Within HSE12s, Al₅BN₃As₃ (space group P3m1) is found to have a density of states within about 0.4 eV of the Fermi level of 0.058 states/eV per atom.

The point defect Bi_Nb in Nb₂AlC MAX phase (space group P6₃/mmc) (site fraction 1/16) was studied in r2SCAN, where its density of states within about 0.4 eV of the Fermi level equals 0.380 states/eV per atom.

Within rVV10, Nb₂Pt₂S₇Br (space group Cm) (dopants far apart) (remark: doubtful: the average over energy may be far from the value at the Fermi level itself, and can even change the other way) is found to have a density of states within about 0.4 eV of the Fermi level of 0.414 states/eV per atom.

The neutral point defect In_Al in V₄InAlC₂ (space group P6̄m2) (32-atom host supercell) was studied in HSE06, where its density of states within about 0.4 eV of the Fermi level equals 0.438 states/eV per atom.